At the HSE06-D3(BJ)//r2SCAN+rVV10 level, the reaction Si2H6(g) → Si2H5* + H* (dissociative adsorption; Si2H5 goes to the Si rest atom and H to the Si adatom) at an adatom and the nearest rest atom (bare Si and bare Si) on adatom-reconstructed clean Si(111)-2×2 (1.54 nm² cell) (remark: not checked against measurements) shows a reactant adsorption energy (negative if bound) of -0.57 eV and a reaction energy ΔE, separated reactants → product of -2.39 eV.
At the scalar-relativistic LDA level, the isolated neutral Ar–Xe diatomic system (lowest electronic state found, classical scattering by the repulsive part of the potential, by centre-of-mass energy) (remark: the same calculation in r2SCAN missed its lab check on noble gases' repulsion below 80 eV) shows a momentum transfer cross-section σ_mt at a collision energy of 100 eV of 5.15 Å², a momentum transfer cross-section σ_mt at a collision energy of 300 eV of 2.96 Å², a momentum transfer cross-section σ_mt at a collision energy of 1000 eV of 1.44 Å² and a momentum transfer cross-section σ_mt at a collision energy of 3000 eV of 0.695 Å².
According to LAK on r2SCAN geometries, an In atom (bonded to 4 O; to 5 O without the defect; 2.17 Å from the defect) at an O vacancy (charge +2; the missing O was bonded to 1 In, 1 Ga and 1 Zn; nearest metals Zn at 1.9 Å, In at 2.2 Å, Ga at 2.5 Å, Ga at 3.2 Å and Ga at 3.3 Å) in amorphous InGaZnO4 with a low mass density of 4.75 g cm⁻³ (remark: such values missed their lab check, which had only other elements; a learned potential made the glass) has a ¹¹⁵In quadrupolar coupling constant C_Q of -206 MHz.
At the RPBE//rev-vdW-DF2 level, the splitting of surface-bound ZnCl into adsorbed zinc and chlorine atoms on Rh(111) (remark: this method puts whole depositions too far uphill) shows an energy of reaction with all species adsorbed separately of 0.29 eV.
According to PBE0-D3(BJ), the gas-phase reaction BMe(OH)2 → BMe(OH) + OH (remark: not checked against measurements) has a bond dissociation enthalpy at 298 K of 598.5 kJ/mol and an entropy of reaction at 298 K and 1 bar of 162 J/(mol K).
At the HSE06 on r2SCAN geometries level, an In atom (bonded to 6 O at 2.10 to 2.22 Å) in amorphous In-Ga-Zn-O (In:Ga:Zn = 10:1:1) (defect-free, quenched sample 4) (remark: such values missed their lab check, which had only other elements; a learned potential made the glass) shows a ¹¹⁵In quadrupolar coupling constant C_Q of 155 MHz.
According to r2SCAN with half a core hole, an O atom (neighbours Zn at 1.92 Å (which has 4 O), Zn at 2.00 Å (4 O), Zn at 2.01 Å (4 O), Zn at 2.05 Å (4 O); 2.42 Å from the defect) at an O vacancy (charge +2; the missing O was bonded to 1 Ga and 3 Zn; nearest metals Zn at 2.2 Å, Zn at 2.4 Å, Ga at 2.4 Å, Zn at 2.6 Å and Ga at 3.1 Å) in amorphous In-Ga-Zn-O (In:Ga:Zn = 1:1:4) (1 eV broadening, energy scale calibrated to ZnO's measured peak) (remark: not checked against measurements; a learned potential made the glass) has an oxygen K-edge photoabsorption cross section at peak 1 of 5 of 1.16 Mb, a σ_peak (O K-edge, 2nd of 5 peaks) of 1.09 Mb, a maximum cross-section of the 3rd of 5 peaks in the O K-edge absorption spectrum of 0.97 Mb, an absolute height of the 4th of 5 oxygen K-edge XAS peaks of 0.50 Mb and an absolute height of the 5th of 5 oxygen K-edge XAS peaks of 0.50 Mb.
At the rev-vdW-DF2 level, As_Ta in TaSi2(10-12) (Si-terminated, site depth 1.2 Å) (remark: metastable, as the impurity lies lower away from the site) shows an As z-coordinate relative to the top atoms of the clean slab (positive towards vacuum) of -0.99 Å, an As displacement from the ideal lattice site of 0.59 Å, a shortest As–Si distance of 2.65 Å, a shortest As–Ta distance of 2.73 Å, a Bader charge of the arsenic atom of -0.35 e and a max. host atom displacement of 0.79 Å.
According to r2SCAN, Ga-doped tetragonal (P42/nmc) Hf0.5Zr0.5O2 with Ga on 12.5% of cation sites and compensating vacancies on 3.12% of O sites (clamped to the polar phase's (111) plane at 0% biaxial strain, in its own lowest orientation, one quasi-random Hf14Zr14Ga4O62 cell) (remark: not checked against measurements; the tetragonal cell is distorted, and is tetragonal only on average) has a pseudocubic short-axis length of 5.058 Å, a middle pseudocubic lattice parameter of 5.084 Å and a longest edge of the pseudocubic cell of 5.202 Å.
At the r2SCAN level, Si-terminated RhSi(001) surface, MnP structure type, atomically flat and clean (cut with its top layer 0.93 Å above the next (Rh) layer, primitive surface cell) (remark: not checked against measurements) shows a fraction of electrons reflected into a different band of 0.07.
At the LAK + Boltzmann transport with a constant relaxation time level, LaPt [Cmcm, orthorhombic] (r2SCAN structure, axes a < c < b) (remark: the same calculation in r2SCAN missed its lab check on Hall coefficients for a constant mean free path) shows an ordinary R_H at 295 K (H ∥ a, low-field limit, negative if electron-like) of -1.11 ×10⁻¹⁰ m³/C, an ordinary Hall coefficient R_0 at 295 K in a weak field parallel to b (negative for electron-like carriers) of -1.11 ×10⁻¹⁰ m³/C, an ordinary weak-field Hall coefficient at 295 K with the field along the c axis (negative for electron-like carriers) of -0.321 ×10⁻¹⁰ m³/C and a directional mean of the ordinary Hall coefficient for ω_cτ ≪ 1 at 295 K (R_H < 0 for electrons) of -0.846 ×10⁻¹⁰ m³/C.
According to r2SCAN, ZrB2 [P6/mmm, hexagonal] (AlB2-type structure, in shear on (11-20) along [0001], other stresses relaxed) has a Cauchy shear stress at 1.4% shear strain of 3.60 GPa, a Cauchy shear stress at 3.5% shear strain of 8.95 GPa, a Cauchy shear stress at 7% shear strain of 17.6 GPa, a Cauchy shear stress at 10.5% shear strain of 25.7 GPa, a Cauchy shear stress at 14% shear strain of 32.9 GPa and a Cauchy shear stress at 17.5% shear strain of 39.1 GPa.
According to rev-vdW-DF2, the surface reaction Ta(HBr)(NH2)Br* → Ta(NH2)Br* + HBr* on the N termination of ε-phase TaN(10-11) (remark: this method missed its lab check) has an activation barrier relative to the adsorbed reactant of 0.09 eV.
At the DLPNO-CCSD(T)/CBS//B3LYP-D4 plus ωB97M-V/SMD solvation with no outer waters level, the ligand-exchange equilibrium [Si(C2H3O2)(OH)3] + C2H4O2 ⇌ [Si(C2H3O2)2(OH)2] + H2O in water (ligand, in any protonation state: acetate) (remark: not checked against measurements, and ωB97M-V/SMD's mean absolute error on binding constants is 8.1 log units) shows a common logarithm of the reaction equilibrium constant at 25 °C of -4.7.
At the PBEsol ΔSCF on r2SCAN+rVV10 geometries level, a C atom (in CH3AlCl; bonded to 3 H and Al) of reacted AlMeCl2 (split into CH3AlCl (on Ru) and Cl (on Al and Ru)) on bare, unpassivated (110) RuAl (coverage 1.00 per nm²) (remark: not checked against measurements; other products may be lower) shows a core-level C 1s binding-energy shift (relative to C bonded to 3 H and Al in gaseous AlMeCl2, after adding the adsorbate-free surface's work function) of -2.46 eV.
According to optB88-vdW//r2SCAN+rVV10, aniline adsorbed on pristine (110) surface of RuO2 (1.18 nm² cell) (remark: not checked against measurements; its electronic state is in doubt; r2SCAN+rVV10's magnetism here may be an artefact) has a molecular adsorption energy (negative if bound) of -2.47 eV.
According to transition-state theory on r2SCAN+rVV10, the reaction SiCl4(g) → SiCl3* + Cl* (dissociative adsorption) at two neighbouring atoms of a step's edge (bare Si and bare Si) on otherwise H-passivated 4H-SiC(000-1) surface with bilayer-high steps (2.62 nm² cell) (remark: this method missed its lab check on barriers; a spin crossing wasn't calculated; a structure isn't fully relaxed; its electronic state is in doubt) has a base-10 logarithm of the per-site rate (s⁻¹, per free site) of barrier crossing from the gas at 1 Torr and 1100 °C of 1.8, a base-10 logarithm of the per-site rate (s⁻¹, per free site) of barrier crossing from the gas at 1 Torr and 1350 °C of 2.0 and a base-10 logarithm of the per-site rate (s⁻¹, per free site) of barrier crossing from the gas at 1 Torr and 1600 °C of 2.2.
At the r2SCAN (VASP) level, Ge-site In at the (111) ESF in Ge [Fd-3m, cubic] (charge -1) (remark: not checked against measurements) shows a segregation energy at the site closest to the fault plane (negative = bound) of 0.004 eV and a minimum segregation energy among sites near the fault, negative if attractive of -0.026 eV.
At the r2SCAN+rVV10 level, SrZrO3 (perovskite) ((001) film at +1% biaxial strain, space group Pnma) (remark: not checked against measurements) shows an effective coordination number (ECoN) of Zr of 6, a maximum Zr displacement from the ideal position of 0.00 Å and a maximum O displacement from the ideal position of 0.47 Å.
At the r2SCAN+rVV10 level, the reaction [CH3O3S]* + Ru(tmm)(CO)3 → [CH3O3S]Ru(tmm)(CO)2* + CO (Ru(tmm)(CO)3 = tricarbonyl(trimethylenemethane)ruthenium) at a full inhibitor layer of methanesulfonic acid (bound by MeSO3H + NH2* → CH3SO3* + NH3; 3.4 per nm²), less one molecule per cell, on amorphous Si3N4 film surface with NH2 and NH site densities of 4.3 and 4.3 nm⁻², respectively (1.16 nm² cell) (remark: an unconfirmed saddle; one patch of a glass that a learned potential made; the slab has a lower form) shows a reacting Ru–O bond distance at the saddle point of 2.65 Å and a reacting Ru–C bond distance at the saddle point of 2.72 Å.
At the HSE06 on r2SCAN+rVV10 geometries level, tetragonal (P42/nmc) ZrO2 with La on 6.25% of the cation sites and compensating vacancies on 1.56% of the O sites (clamped to the polar phase's (001) plane at -2% biaxial strain, in its own lowest orientation, one quasi-random Zr30La2O63 cell) (remark: not checked against measurements) shows a computed electronic band gap (counting any defect levels) of 5.61 eV.
At the scalar-relativistic LDA level, the isolated neutral He–Cr diatomic system (lowest electronic state found, head-on collision, by centre-of-mass energy) (remark: not checked against measurements) shows a r_min(E = 1 eV) of 1.558 Å, a r_min(E = 3 eV) of 1.304 Å, a r_min(E = 10 eV) of 1.031 Å, a r_min(E = 30 eV) of 0.794 Å, a r_min(E = 100 eV) of 0.540 Å and a r_min(E = 300 eV) of 0.3654 Å.
At the B2GP-PLYP-D3(BJ)//ωB97X-D3(BJ) level, the gas-phase dissociative ionization e⁻ + CClBrI → CClBr⁺ + I + 2 e⁻ (remark: not checked against measurements) shows a thermodynamic threshold (T = 0 K) of 10.59 eV.
At the RPBE//rev-vdW-DF2 level, a layer of adsorbed CH3 on Mo/Si-terminated tetragonal MoSi2(110) (1.25 nm² cell) (remark: not checked against measurements; the surface itself rearranges; a forced packing, past saturation) shows an average chemisorption or physisorption energy per adsorbate at 11.2 per nm², negative if bound of -0.84 eV and an average chemisorption or physisorption energy per adsorbate at 12.0 per nm², negative if bound of -0.62 eV.
At the PBEsol ΔSCF on r2SCAN+rVV10 geometries level, a C atom (bonded to H, C and N, and to Si of the surface) of intact adsorbed pyridine on clean (001) face of TiSi2 in the C54 structure (coverage 0.64 per nm²) (remark: its lab check passed, but had no case like this; the thin slab distorts; the surface is metastable, as it has a lower form) shows a C 1s core-electron binding energy (CEBE) from E_F on a scale anchored to one measured line of 285.04 eV.
According to ωB97M-V/SMD//B3LYP-D4, Ge–Si hydrolysis (cluster: Ge(OH)2F-SiH3, model for: SiGe, reagent and solvent: water) (3 further explicit waters, in pure water, associative path) (remark: this method missed its lab check) has a ΔG_RC relative to isolated reactants (T = 25 °C) of 16.0 kJ/mol, a Gibbs free energy of the first transition state (Ge-O bond formation and 2 H transfers) relative to the separated reactants at 25 °C of 57.6 kJ/mol, a ΔG of the first intermediate (adduct) vs. separated reactants at 25 °C of 55.0 kJ/mol, a ΔG(separated reactants → Int2) at 25 °C, with the bond cleaved and a new substituent on the central atom of 179.0 kJ/mol, a relative free energy of TS3 (2 H transfers, 25 °C, isolated reactants = 0) of 187.0 kJ/mol and a ΔG of the product complex vs. separated reactants (25 °C) of 6.8 kJ/mol.
According to HSE06 on r2SCAN geometries, an O atom (bonded to 4 Ga at 1.95 to 2.08 Å) in amorphous In-Ga-Zn-O (In:Ga:Zn = 1:4:1) (defect-free, quenched sample 2) (remark: such values missed their lab check; a learned potential made the glass) has a ¹⁷O quadrupolar coupling constant C_Q of 2.48 MHz.
At the PBE0-D3(BJ)//ωB97X-D3(BJ) level, the gas-phase dissociation Hf(NMe2)(OEt) → Hf(NMe2) + OEt (remark: not checked against measurements; a structure keeps a stray imaginary mode) shows a 0 K bond dissociation energy of 4.95 eV.
At the r2SCAN with semicore states level, an O atom (bonded to 4 In at 2.06 to 2.28 Å) in In2O3 (amorphous) (defect-free, quenched sample 4) (remark: such values missed their lab check; a learned potential made the glass) shows a ¹⁷O quadrupolar coupling constant C_Q of -2.51 MHz.
At the rev-vdW-DF2//r2SCAN+rVV10 level, the reaction HfCp(NMe2)3 → Hf(C5H5)(NMe2)2* + NMe2* (HfCp(NMe2)3 = (cyclopentadienyl)tris(dimethylamido)hafnium) at a full inhibitor layer of benzenethiol (bound by PhSH → C6H5* + S* + ½ H2; 1.9 per nm²) on bare Ru(0001) slab (1.57 nm² cell) (remark: not checked against measurements; the inhibitors move aside, over an unknown barrier) shows a reaction energy from the separated reactants to the adsorbed products of 0.18 eV.
According to rev-vdW-DF2//r2SCAN+rVV10, the reaction Al* + 3 F* + 3 H2(g) → AlH3(g) + 3 HF(g) at the added Al atom (originally bonded to 5 F) on α-AlF3(01-12) with one added AlF3 unit (1.92 nm² cell) (remark: r2SCAN+rVV10 missed its lab check on which materials etch) has a net reaction energy per atom removed of 7.96 eV.
At the harmonic transition-state theory on r2SCAN+rVV10//rev-vdW-DF2 level, the reaction CH2CH* → C2H2* + H* on W(110) (remark: the same calculation in rev-vdW-DF2 missed its lab check on barriers) shows a log10 of the forward rate constant in s⁻¹ at 200 °C of 12.6, a log10 of the forward rate constant in s⁻¹ at 300 °C of 12.7, a log10 of the forward rate constant in s⁻¹ at 400 °C of 12.7 and a base-10 logarithm of the per-site reverse rate constant in s⁻¹ at 300 °C and unit coverages of -1.1.